GFN1-xTB (tight binding) predicts that PbSi4C5 (space group I-4) has a volume of 12 Å³ per atom.
GGA-PBEsol predicts that YAgOTe (space group R-3m) has a bulk modulus of 87 GPa.
HSE predicts that KTaAs2 (space group I-42d) has a lowest optical phonon at the zone centre (negative if imaginary) of 23.58 cm⁻¹.
PET-OMAD-S (machine-learned potential) predicts that AgAl3As2Te2 (space group P-4m2) (-0.8% isotropic strain within the (100) plane) has a volume of 26 Å³ per atom.
r²SCAN gives Ga4PAsSb2 (space group I-4) a volume of 25 Å³ per atom.
HSE gives ordered Cd0.25Hg0.25Zn0.5Se (space group P-42m) (remark: doubtful: it includes the strain energy of another functional's geometry) an energy of formation of -0.7 eV per atom.
HSE gives Sc2CdO4 (space group R3m) (on the lattice of Sc2ZnO4) a calculated band gap of 4.0 eV.
LDA predicts that ordered K0.5Rb0.5CaAs0.5Sb0.5 (space group P4mm) has an elastic constant C33 of 38.16 GPa, an elastic constant C44 of 5.00 GPa, a Poisson's ratio (Hill average) of 0.312, a longitudinal speed of sound in a polycrystal of 3.365 km/s, a transverse speed of sound in a polycrystal of 1.757 km/s and an elastic Debye temperature of 179.5 K.
OFR2 gives HfCu2Zn (space group P4/mmm) (on the lattice of HfIr2Zn) (remark: doubtful) a mean Fermi velocity of 3.793 10⁵ m/s.
GGA-PBEsol predicts that Pd2Au3In3 (space group P-62m) has a lowest optical phonon at the zone centre (negative if imaginary) of 35.95 cm⁻¹.
PET-OMat-S (machine-learned potential) gives RbNaCdSe2 (space group I-4m2) an elastic constant C44 of 2.21 GPa, a Poisson's ratio (Hill average) of 0.327, a longitudinal speed of sound in a polycrystal of 2.582 km/s, a transverse speed of sound in a polycrystal of 1.311 km/s and an elastic Debye temperature of 139.8 K.
r²SCAN predicts that HfZrO4 (space group Pmn21) (-3% uniaxial strain along [100]) has a longest distance from Hf to its first shell of neighbours of 2.513 Å and a mean transverse strain of 0.778 %.